Calculated properties

formula, symmetry, system, method, result
PdSb2 on BAs(001), -, -, DFT-r2SCAN, interface energy E_int 0.58 J m⁻²
C9H6O, "P2_12_12_1, orthorhombic", -, r²SCAN+rVV10, mean atoms-in-molecules (AIM) charge on H 0.09 e
Pr3Au3Sb4, "I-43d, cubic", -, r²SCAN+rVV10, Vzz at the Au nucleus -1.01 ×10²¹ V/m²; quadrupole asymmetry parameter for gold 0.00; magnitude of CQ(Au) 13.3 MHz; highest-frequency Au NQR line 6.65 MHz
InGa2N3, "Cmc2_1, orthorhombic", "oxygen substituting for nitrogen (O_N), 4a site (0, 0.19, 0.59), in equilibrium with the host's decomposition products", r²SCAN with HSE06 band edges, defect formation energy at mid-gap -0.26 eV
SrAu2Sn2, "I4/mmm, tetragonal", -, DFT-r2SCAN, Vzz at the Au nucleus -12.0 ×10²¹ V/m²; quadrupole asymmetry parameter for gold 0.00
SbO2F, Cc, -, DFT-r2SCAN, "r.m.s. amplitude of vibration of fluorine parallel to the a axis at 298 K 0.088 Å; RMS atomic displacement (F, b axis, 298 K) 0.087 Å; root mean square atomic displacement (F, ∥ c, 298 K) 0.094 Å"
Ba5In4Te4S7, "Imm2, orthorhombic", -, r²SCAN+rVV10 and r²SCAN, hole Fröhlich parameter αh 2.78; E_bind of the hole polaron 64 meV
K2SrV4O12, "P4/nbm, tetragonal", absolute temperature 300 K, DFT-r2SCAN, phonon thermal conductivity in the a direction inside one 100 nm grain 1.1 W/m-K; lattice thermal conductivity κL of an individual 100 nm crystallite along the b axis 1.1 W/m-K; intragrain lattice thermal conductivity along c for a grain size of 100 nm 1.5 W/m-K